DFT-LDA predicts that La2N (space group P4/mmm) has an E_form of -1.0 eV atom⁻¹.

PET-MAD-S 1.6 (machine-learned potential) gives CaCl4Fr2 (space group I4/mmm) an E_form of -2.5 eV atom⁻¹.